Computed values

Q: What does r²SCAN+rVV10 give for Ti3Fe2BeGe3 (space group Pmmn)?
A: The magnetic moment is 0.5 μB/atom.

Q: What does PBEsol+DMFT at 600 K with a fixed double counting give for monoclinic In9Ni13 (space group C2/m)?
A: The magnetic ions' share of the states at the poorer edge of the gap by DMFT, taken as 0 if there is no gap or a wide band sets it is 0.0 %.

Q: What does DFT-r2SCAN give for LaRe4P12 (space group Im-3)?
A: The density is 7.47 g/cm³, the energy above competing phases is 171 meV/atom, the cohesive energy is 4.82 eV/atom and the states at Fermi level is 0.40 per eV per atom.

Task: estimate the PBE with spin-orbit coupling, self-consistent result for tetragonal Ca2ClF6Fe (space group P4/mmm).
Answer: self-consistent anisotropy constant K in PBE -1.17 MJ/m³ and self-consistent anisotropy energy per magnetic atom in PBE -1.430 meV

Q: What does r²SCAN+rVV10 give for B6Se (space group R-3m)?
A: The volume is 9 Å³/atom.

Task: estimate the r²SCAN+D4 result for GeS2 (space group P42/nmc).
Answer: magnetic moment 0.0 μB/atom

Q: What does DFT-r2SCAN give for rhombohedral C2KN3 (space group R3)?
A: The density is 2.22 g/cm³, the energy above competing phases is 49 meV/atom and the cohesive energy is 5.28 eV/atom.

Task: estimate the DFT-r2SCAN result for TiFe2Si2 (space group Pbcm).
Answer: magnetic moment 0.0 μB/atom